RPA, on RPBE's structures gives the (100) surface plane of Pd4Ag3Hg [Amm2, no. 38] (sites: 1) a ΔE_O* (RPA) of 1.35 eV, an OH adsorption energy (RPA) of 0.51 eV and an adsorption energy difference (O minus OH) in the random phase approximation of 0.84 eV.
r2SCAN predicts that Hg2Sc4N3 [P-3m1, no. 164] has a weighted surface energy of the Wulff shape of 1.06 J m-2, a Wulff area fraction of the main facet family of 63 %, a flatness of the Wulff construction of 1.13, a degree of elongation of the equilibrium particle shape of 1, a particle sphericity from the Wulff construction of 0.86 and a formation energy ΔE_f for a 5 nm crystallite of -1.419 eV per atom.